Compound; Symmetry; System; Functional; Remark; Substitution energy [eV]
Al3In3P5As; P1, #1; Cd_In center (site 2 of 3), substitution level 1/6; HSE06; -; 1.43
VZr2Se6; -; Br_Se center in a sheet, substitution level 1/24; PBEsol; -; -0.84
IrFeYSi2; I-4m2, #119; Al_Fe center, substitution level 1/5; MACE-MPA-0 (machine-learned potential); -; 0.28
LiNbO3-type ZnTiO3; R3c; Rh substituting for Zn, 1 in 8; HSE06; doubtful: the run may have ended in a false, metastable or unconverged electronic or spin state; 3.02
Ga5ZnY; P4/mmm, #123; Sn_Ga center (11-fold site), substitution level 1/20; HSE06; -; 0.42
antiperovskite InNi3N; -; Zn_In center, substitution level 1/8; HSE06; -; 0.12
HgCd2S3; Cm, #8; Se_S center (site 2 of 6), substitution level 1/18; LDA; doubtful: it includes the strain energy of another functional's geometry; 0.28
LiUO3; R3c; Pb substituting for Li, 1 in 8; r2SCAN; doubtful: it includes the strain energy of another functional's geometry; 4.37